Calculated properties

Within r²SCAN, an excess electron self-trapped as a small polaron in HLaPo (space group P-6m2) (remark: no self-trapped carrier was found) is found to have a trapping energy E_trap of 0.00 eV.
The (10-10) facet of Ba3O9Ru2Y (space group P63/mmc) (terminated by half a layer of Ba2Y2, with O beneath) was studied in r²SCAN, where its energy of occupied surface states above the valence band maximum equals 0.23 eV and its directionally averaged tensile surface stress equals 0.6 N/m.
A vacant P site (Va_P) in Ga4HgP4Se (space group R3m) (3a site, fractional coordinates 0, 0, 0.05, growth limit where the defect forms most readily) was studied in r²SCAN with HSE06 band edges (remark: further charges may be stable), where its formation energy ΔE_f with the Fermi level at the center of the bandgap equals 2.41 eV.
Within r²SCAN with HSE06 band edges, N on Se's site in Cu2MgSnSe4 (space group I-4) is found to have a (0/-) charge transition level above the VBM of 0.05 eV and a (0/-) charge transition level below the CBM of 0.92 eV.
Measurements on MoN (phase not stated) find a work function of 5.33 eV (capacitor top electrode material). Within r²SCAN, the (0001) facet of NiAs-type MoN (space group P63/mmc) (terminated by half a layer of N, with Mo beneath) is found to have an E_vac − E_F of 5.74 eV.
The S–La complex (S_O–La_Hf) in m-HfO2 was studied in PBE0 (remark: a level of La_Hf–S_O may be missing), where its (+/-) charge transition level above the VBM equals 2.68 eV.
Cd vacancy in Cd2Si2AsP3 (space group C2) (in the growth that favours it most) was studied in r²SCAN with HSE06 band edges, where its formation energy in the +2 charge state with the Fermi level at the valence band maximum equals 2.55 eV, its formation energy in the +1 charge state with the Fermi level at the valence band maximum equals 3.28 eV, its formation energy in the -1 charge state with the Fermi level at the valence band maximum equals 3.17 eV and its formation energy in the -2 charge state with the Fermi level at the valence band maximum equals 3.53 eV.
The (100) surface of Sr2PdIrO6 (space group C2/m) (ending in Sr over O, from the bulk band edges) was studied in HSE06 (remark: The ionisation energy lies outside the usual range, so it may be wrong), where its CBM depth below vacuum equals 0.63 eV.
Cl at the O position (Cl_O) in Ba2Ga6O11 (space group Pnnm) (4g (0.06, 0.3, 0)) was studied in DD-RSH-CAM (remark: further charges may be stable), where its (+/-) charge transition level above the VBM equals 5.45 eV and its (+/-) charge transition level below the CBM equals 0.83 eV.
Within HSE06, a chemically disordered alloy of ZrTeS (space group P-3m1) is found to have a calculated bandgap of 0.51 eV.
Ba at the Rb position (Ba_Rb) in H10Mg3Rb4 (space group Cmce) (8f (0, 0.04, 0.36), at equilibrium with the competing phases the host would decompose into) was studied in r²SCAN with HSE06 band edges (remark: further charges may be stable), where its formation energy ΔE_f with the Fermi level at the center of the bandgap equals -0.44 eV.
Interstitial H (H_i) in B3O8Rb2Sb (space group P21/c) (in the growth environment that most promotes this defect) was studied in r²SCAN with HSE06 band edges, where its formation energy ΔE_f with the Fermi level at the center of the bandgap equals 0.76 eV.
Within r²SCAN, the (10-11) facet of O6SnSr4 (space group R-3c) (Sr-terminated, with O beneath, from the bulk band edges) is found to have a CBM depth below vacuum of 1.00 eV.
HI2Pu (space group R3m) was studied in HSE06, where its calculated single-layer band gap equals 2.87 eV.
A random alloy of In0.978B0.022As (space group F-43m) was studied in r²SCAN+rVV10, where its average first-neighbour In–As interatomic distance equals 2.63 Å and its average first-neighbour B–As interatomic distance equals 2.17 Å.
Within HSE06, the Ge–Cl complex (Ge_Zr–Cl_O) in m-O2Zr (remark: shallow levels aren't counted) is found to have a lowest stable q of -1 e.
Within HSE06, As2Se2S (space group R-3m) is found to have a calculated single-layer band gap of 1.29 eV.
The (111) facet of Cu2Mg Laves phase (terminated by half a layer of Cu, with Mg beneath) was studied in r²SCAN, where its E_vac − E_F equals 3.53 eV.
Zr on La's site in La3InO6 (space group Cmc21) (site 8b at 0.2 0.39 0.04) was studied in DD-RSH-CAM, where its (+/-) charge transition level above the VBM equals 4.57 eV and its (+/-) charge transition level below the CBM equals 0.86 eV.
Within HSE06, the (10-14) surface of rhombohedral FeF3 (space group R-3c) (ending in F over FeF, from the bulk band edges) is found to have an IP of 12.29 eV.
A vacant Se site (Va_Se) in As4CdIn4Se (space group R3m) was studied in r²SCAN+rVV10 with HSE06 band edges, where its zero-phonon line energy E_ZPL for capture of a hole by the defect with charge +1 equals 0.25 eV, its relaxation energy for hole capture in charge state +1 equals 0.53 eV, its mean energy of the phonons coupled to hole capture by a centre of charge +1 equals 8 meV, its S (Huang–Rhys, lower bound) for h⁺ capture at q = +1 equals 65.0 and its classical barrier for nonradiative hole capture in charge state +1 equals 0.04 eV.
Ga at the Ge position (Ga_Ge) in GeO6Ta2 (space group Cc) (in the growth environment that most promotes this defect) was studied in r²SCAN with HSE06 band edges, where its formation energy ΔE_f with the Fermi level at the center of the bandgap equals 1.56 eV.
Within r²SCAN with HSE06 band edges, a Cl-on-O antisite (Cl_O) in Cl2O2U (space group Pnma) (4c (0.3, 0.25, 0.94)) is found to have an unpaired-electron count n_unp at a net charge of +1 of 0.00, an unpaired-electron count n_unp at a net charge of 0 of 1 and an unpaired-electron count n_unp at a net charge of -1 of 0.00.
Ga at the In position (Ga_In) in cubic In2O3 (8a site, fractional coordinates 0, 0, 0, growth limit where the defect forms most readily) was studied in r²SCAN with HSE06 band edges (remark: further charges may be stable), where its formation energy ΔE_f with the Fermi level at the center of the bandgap equals 0.38 eV.
Within r²SCAN with HSE06 band edges, Si on N's site in 4H-AlN (space group P63mc) (site 2a at 0 0 0.31) (remark: further charges may be stable) is found to have a (0/-) charge transition level above the VBM of 3.17 eV and a (0/-) charge transition level below the CBM of 2.14 eV.
Pr on In's site in In2GeS4 (space group Pnma) (site 4c at 0.07 0.25 0.1, in the growth that favours it most) was studied in r²SCAN with HSE06 band edges, where its formation energy in the 0 charge state with the Fermi level at the valence band maximum equals 0.88 eV.
The (010) facet of Ca2LaO6Ru (space group Pc) (O-terminated, with O and CaO beneath) was studied in r²SCAN, where its local moment on the ruthenium atoms nearest the surface equals 1.39 Bohr magnetons.
The (111) facet of colusite Cu13Ge3MoS16 (terminated by 3 Cu (out of Cu13Ge3), with 6 S (out of 16 S) and Mo beneath) was studied in r²SCAN, where its E_vac − E_F equals 5.50 eV.
Within r²SCAN+rVV10, a chemically disordered alloy of MgZnSe (Mg content 62.5%) (space group P63mc) is found to have an average first-neighbour Mg–Se interatomic distance of 2.56 Å and an average first-neighbour Zn–Se interatomic distance of 2.46 Å.
The (011) facet of O8ScSe2V (space group P21/c) (terminated by half a layer of O, with Se, O, O, half a layer of O and ScO beneath, from the bulk band edges) was studied in r²SCAN, where its IP equals 7.43 eV.
The (061) surface of Co3Al2B2 (space group Cmmm) (ending in B over Co) was studied in r²SCAN, where its directionally averaged tensile surface stress equals 3.5 N/m.
Within r²SCAN, the (100) facet of α-CN2Sr (space group Pnma) (N-terminated, with Sr beneath, from the bulk band edges) is found to have an IP of 4.79 eV.